{"formula": "HfFeAl", "sg": "Amm2", "xc": "DFT (r2SCAN)", "remark": "the magnetic order is undecided", "maximum local magnetic moment [μB]": 2.42, "saturation magnetic polarisation Js [T]": 0.00, "abs(P(EF)) [%]": 0.00, "ferromagnetic stabilization energy relative to the lowest competing magnetic order [meV per magnetic atom]": -8}
{"formula": "Na3 Sn5", "sg": "I4/mmm", "xc": "DFT (r2SCAN)", "V/N [A^3/atom]": 25.9}
{"formula": "chalcopyrite CdSiAs2", "xc": "Boltzmann equation in r²SCAN+rVV10", "coherence fraction κC/(κP + κC) at 300 K from r2SCAN BTE calculations [%]": 1.54, "ratio of largest to smallest principal lattice thermal conductivity at 300 K from the phonon Boltzmann equation at the r²SCAN level": 1.12, "minimum principal component of κph(300 K) from the BTE at the r²SCAN level [W/m-K]": 6.88, "mean relative phonon linewidth at 300 K (dispersion-corrected r2SCAN) [%]": 1.0, "mean κ_lat at T = 300 K obtained by solving the phonon Boltzmann equation with r2SCAN force constants [W/m-K]": 7.42}
{"formula": "Cu2CoO4", "sg": "Fd-3m", "xc": "r²SCAN+U", "mean sound velocity (Debye average) [km/s]": 3.71, "max. P-wave velocity VP over all directions [km/s]": 7.10, "slowest speed of sound in any crystal direction [km/s]": 2.74, "polycrystalline acoustic impedance [MRayl]": 40.0, "Cahill–Watson–Pohl κL,min at T = 300 K [W/m-K]": 1.29}